DFT results

At the OFR2 level, Ga4In [C2/m] shows an average DOS within approximately ±0.2 eV of the Fermi level of 0.316 states/eV per atom. According to r2SCAN, M'-yttrium orthotantalate [No. 13] (biaxially strained by -1.5% in the (010) plane, cell otherwise fixed) has an average nearest-neighbor distance ⟨d_NN⟩ of 1.961 Å, a shortest center-to-vertex distance in the Ta coordination polyhedron of 1.860 Å and a longest Ta–X distance (X = first-shell neighbor) of 2.200 Å. According to r2SCAN, B19 MoPt (biaxially strained by -2.4% in the (010) plane, cell otherwise fixed) has an average DOS within approximately ±0.2 eV of the Fermi level of 0.668 states/eV per atom, a Fermi-surface average of v_F of 3.920 10⁵ m/s, a strain energy per atom of 42.57 meV atom⁻¹ and a mean biaxial stress (tension positive) of -19.81 GPa. At the PBEsol level, B20 AlPd (+1.5% [110]/[001] shear strain) shows an average DOS within approximately ±0.2 eV of the Fermi level of 0.265 states/eV per atom, a strain energy per atom of 0.718 meV atom⁻¹ and a stress in shear of 1.085 GPa.